At the LAK level, a SnHfO4(010) slab (Cmmm, No. 65) (t_film = 13.6 Å) shows a calculated smallest direct gap of 2.631 eV.